DFT results

Crystal, Theory, Remark, Result
In0.0625Al0.3125Ga0.625N/AlN on AlN(0001), HSE06 + SOC, this method failed a lab check: barrier for holes, valence-band edge of the first layer above that of the second layer 0.810 eV
Al0.8125Ga0.1875N/Al0.1875Ga0.8125N on Al0.1875Ga0.8125N(0001), HSE06 + SOC, this method failed a lab check: barrier for holes, valence-band edge of the first layer above that of the second layer -0.356 eV
KTaO3/BaZr0.5Ti0.5O3 interface on a (001) KTaO3 substrate, a dielectric-dependent hybrid + SOC, -, valence-band edge of the first layer above that of the second layer -0.123 eV; calculated bandgap of the first layer 3.775 eV; calculated bandgap of the second layer 4.118 eV
LaYO3/LaLuO3 interface on a (001) LaLuO3 substrate, a dielectric-dependent hybrid + SOC, -, valence-band edge of the first layer above that of the second layer -0.418 eV; calculated bandgap of the first layer 6.912 eV; calculated bandgap of the second layer 6.562 eV
Mg0.1875Zn0.8125O/ZnO interface on a (0001) GaN substrate, HSE06 + SOC, this method failed a lab check: barrier for holes, valence-band edge of the first layer above that of the second layer -0.139 eV
KTa0.5Sb0.5O3/YLuO3 interface on a (001) KTa0.5Sb0.5O3 substrate, a dielectric-dependent hybrid + SOC, -, valence-band edge of the first layer above that of the second layer -0.674 eV; calculated bandgap of the first layer 5.050 eV; calculated bandgap of the second layer 6.331 eV
AlAs/Si0.09375Ge0.90625 interface on a (110) GaAs substrate, HSE06 + SOC, -, valence-band edge of the first layer above that of the second layer -1.216 eV; calculated bandgap of the first layer 1.969 eV; calculated bandgap of the second layer 0.745 eV
β-Al0.25In0.5Ga1.25O3/β-In0.5Ga1.5O3 interface on a (001) β-Al0.25In0.5Ga1.25O3 substrate, a dielectric-dependent hybrid + SOC, this method failed a lab check: barrier for holes, valence-band edge of the first layer above that of the second layer 0.073 eV